Calculated properties

Q: What does r2SCAN give for a Ga atom (bonded to 4 O; 3.67 Å from the defect) at an O vacancy (charge 0; the missing O was bonded to 1 Ga and 3 Zn; nearest metals Zn at 1.7 Å, Zn at 1.8 Å, Ga at 1.8 Å, Zn at 2.6 Å and In at 3.4 Å) in amorphous InGaZnO4 (remark: such values missed their lab check; a learned potential made the glass)?
A: The ⁷¹Ga C_Q is 11.6 MHz and the EFG tensor asymmetry is 0.56.